Computed values

* CsTb3Ni8As8 (P4/mmm): r2SCAN rigidity modulus 37 GPa, E 96 GPa
* CuVO2(OH)2 (C2/c), (100) surface: r²SCAN+rVV10 work function φ 3.9 eV